DFT results

Compound & System & Method & Remark & Result \\
\hline
Ga vacancy near the interface of an Al₂SiO₅ layer on a GaN(0001) substrate & 6.1 Å into the GaN from interface 1, the Ga face, (0001), of GaN against Al2SiO5, at a site bonded to 4 N & HSE06 & one site in one model; this method missed its lab check & defect level above the GaN VBM for a change of charge from -2 to -3 with atoms frozen in the initial-state geometry 2.98 eV; E_rel (q: -2 → -3, after the vertical transition) 0.71 eV; defect level above the GaN VBM for a change of charge from -3 to -2 with atoms frozen in the initial-state geometry 1.69 eV; E_rel (q: -3 → -2, after the vertical transition) 0.58 eV; ΔQ = (Σ m_i ΔR_i²)^½ between charge states -2 and -3 1.9 amu^½ Å \\
an N vacancy near the interface of HfO2 on GaN(0001) & 0.9 Å into the GaN from interface 2, the N face, (000-1), of GaN against HfO2, at a site bonded to 3 Ga + 1 Hf & HSE06 & one site in one model; a metastable level; the defect moves or rebonds away from this site; includes a wider rearrangement of the stack; this method missed its lab check; includes rebonding & defect level above the GaN VBM for a change of charge from +1 to +2 with atoms frozen in the initial-state geometry 0.16 eV; E_rel (q: +1 → +2, after the vertical transition) 2.82 eV; ΔQ = (Σ m_i ΔR_i²)^½ between charge states +2 and +1 18.3 amu^½ Å \\
gallium vacancy near the heterointerface of pseudomorphic Al₀.₂₅Ga₀.₇₅N grown on GaN(0001) & 1.6 Å into the Al0.25Ga0.75N from interface 1, the Ga face, (0001), of GaN against Al0.25Ga0.75N, at a site bonded to 4 N & HSE06 & one site in one model; this method missed its lab check & defect level above the GaN VBM for a change of charge from -2 to -3 with atoms frozen in the initial-state geometry 2.93 eV; E_rel (q: -2 → -3, after the vertical transition) 0.70 eV; defect level above the GaN VBM for a change of charge from -3 to -2 with atoms frozen in the initial-state geometry 1.66 eV; E_rel (q: -3 → -2, after the vertical transition) 0.56 eV; ΔQ = (Σ m_i ΔR_i²)^½ between charge states -2 and -3 1.8 amu^½ Å \\
nitrogen vacancy (V_N) in the vicinity of the SiO₂/GaN(11̄00) interface & 1.7 Å into the GaN from interface 1, at a site bonded to 4 Ga & HSE06 & one site in one model; one charge is only metastable; includes a wider rearrangement of the stack; this method missed its lab check; includes rebonding & defect level above the GaN VBM for a change of charge from -2 to -1 with atoms frozen in the initial-state geometry 3.42 eV; E_rel (q: -2 → -1, after the vertical transition) 0.84 eV; ΔQ = (Σ m_i ΔR_i²)^½ between charge states -1 and -2 12.1 amu^½ Å \\
H_i at the Si₃N₄/GaN interface for both polarities of GaN & 5.0 Å into the amorphous Si3N4 from interface 1, the Ga face, (0001), of GaN against Si3N4, bonded to 1 N at charge +1, bonded to 1 Si at charge -1 & HSE06 & one site in one model; a metastable level; this method missed its lab check; includes rebonding & defect level above the GaN VBM for a change of charge from 0 to -1 with atoms frozen in the initial-state geometry 2.75 eV; E_rel (q: 0 → -1, after the vertical transition) 1.33 eV; defect level above the GaN VBM for a change of charge from -1 to 0 with atoms frozen in the initial-state geometry 0.48 eV; E_rel (q: -1 → 0, after the vertical transition) 0.94 eV; ΔQ = (Σ m_i ΔR_i²)^½ between charge states 0 and -1 2.9 amu^½ Å \\